Computed values

crystal  symmetry  method  theoretical electronic band gap [eV]
CoNa2S2  Ibam, orthorhombic  HSE06 hybrid DFT  3.2